DFT results

Task: estimate the GAM result for Sn2NiBa (R-3m).
Answer: frequency of the lowest Γ-point optical mode (negative values denote imaginary frequencies) 70.24 cm-1

Q: What does PET-OMAD-S+D3(BJ) (machine-learned potential) give for SrB2Se4 (Cccm)?
A: The frequency of the lowest Γ-point optical mode (negative values denote imaginary frequencies) is 41.36 cm-1, the direction-averaged lattice contribution to the thermal conductivity at 300 K is 4.138 W/(m·K) and the lattice thermal conductivity (κxx + κyy + κzz)/3 at 300 K with one isotope per element is 4.356 W/(m·K).

Task: estimate the PET-OMAD-S (machine-learned potential) result for Pt2Mo-type Ni2V (-2.4% biaxial strain in the (001) plane, other dimensions held).
Answer: frequency of the lowest Γ-point optical mode (negative values denote imaginary frequencies) 205.0 cm-1

Q: What does DFT-PBEsol give for InAg2Hf (P2/m)?
A: The frequency of the lowest Γ-point optical mode (negative values denote imaginary frequencies) is 28.96 cm-1.

Task: estimate the DFT-PBEsol result for AuAgNb (P63/mmc).
Answer: frequency of the lowest Γ-point optical mode (negative values denote imaginary frequencies) 58.32 cm-1

Q: What does DFT-PBEsol give for Sn2Hf2O (P-3m1)?
A: The frequency of the lowest Γ-point optical mode (negative values denote imaginary frequencies) is 40.20 cm-1.

Q: What does DFT-r2SCAN give for Zn3Ga2Se6 (R3) (-1% uniaxial strain along [0001])?
A: The frequency of the lowest Γ-point optical mode (negative values denote imaginary frequencies) is 54.99 cm-1, the average electronic part of the relative permittivity is 6.470 and the mean long-wavelength refractive index is 2.544.

Q: What does HISS give for fluorite-type NiSi2?
A: The frequency of the lowest Γ-point optical mode (negative values denote imaginary frequencies) is 327.4 cm-1.

Task: estimate the rVV10 result for SnInTe3 (P-31m).
Answer: frequency of the lowest Γ-point optical mode (negative values denote imaginary frequencies) 17.74 cm-1

Q: What does HISS give for Ti2GeC (R3m)?
A: The frequency of the lowest Γ-point optical mode (negative values denote imaginary frequencies) is 126.0 cm-1.

Q: What does DFT-PBEsol give for CuLaTe2 (Pmma)?
A: The frequency of the lowest Γ-point optical mode (negative values denote imaginary frequencies) is -38.48 cm-1.

Q: What does DFT-PBEsol give for Sc2Se3 (Immm)?
A: The frequency of the lowest Γ-point optical mode (negative values denote imaginary frequencies) is 70.06 cm-1, the direction-averaged lattice contribution to the thermal conductivity at 300 K is 6.966 W/(m·K) and the lattice thermal conductivity (κxx + κyy + κzz)/3 at 300 K with one isotope per element is 7.087 W/(m·K).